Computed values

At the transition-state theory on r2SCAN+rVV10 level, the reaction C6H9* + H2 → BuCCH + H* at a full inhibitor layer of 1-hexyne (bound by BuCCH → C6H9* + ½ H2; 5.6 per nm²) on clean (100) surface of TiN (1.78 nm² supercell, gas pressure 10 Pa) (remark: this method missed its lab check on layers' densities and losses; may be too slow, as its settled product isn't used) shows a log10 of the net rate per site in s⁻¹ at 150 °C, ignoring competing reactions of -10.5, a log10 of the net rate per site in s⁻¹ at 250 °C, ignoring competing reactions of -6.9, a log10 of the net rate per site in s⁻¹ at 350 °C, ignoring competing reactions of -4.5 and a log10 of the net rate per site in s⁻¹ at 450 °C, ignoring competing reactions of -2.8. According to r2SCAN+rVV10, the reaction Mo(cht)(CO)3 → C10H7MoO3* + H* (by C-H scission; Mo(cht)(CO)3 = tricarbonyl(cycloheptatriene)molybdenum) at a full inhibitor layer of pyridine (bound by pyridine → C5H4N* + ½ H2; 4.7 per nm²) on clean tungsten (110) surface (1.48 nm² supercell) (remark: the inhibitors move aside, over an unknown barrier; the reference layer relaxed to a lower form) has an interatomic distance between the reacting carbon and hydrogen atoms at the transition state of 1.65 Å, an interatomic distance between the reacting hydrogen and tungsten atoms at the transition state of 2.90 Å and an interatomic distance between the reacting carbon and tungsten atoms at the transition state of 2.47 Å. According to HSE06-D3(BJ)//r2SCAN+rVV10, MoCl5 adsorbed on hydroxylated monoclinic HfO2(-111), with 2.3 terminal OH and 2.3 bridging OH per nm² (1.31 nm² cell) (remark: not checked against measurements; includes a rearrangement of the surface) has an E_ads of the molecule (negative = bound) of -3.59 eV. At the transition-state theory on rev-vdW-DF2//r2SCAN+rVV10 level, the reaction [C3H2N2]H* + HfCl4 → [C3H2N2]HfCl3* + HCl at a full inhibitor layer of imidazole (bound by imidazole → C3H3N2* + ½ H2; 6.1 per nm²) on bare Cu(111) (1.48 nm² cell, gas at 10 Pa) (remark: not checked against measurements; with estimated vibrations) shows a log10 of the net rate per site in s⁻¹ at 150 °C, ignoring competing reactions of -22.6, a log10 of the net rate per site in s⁻¹ at 250 °C, ignoring competing reactions of -18.3 and a log10 of the net rate per site in s⁻¹ at 350 °C, ignoring competing reactions of -15.3.